When molybdenum triboride (MoB3) in No. 166 is calculated with RPA@r²SCAN, the ΔH_f is -0.30 eV/atom.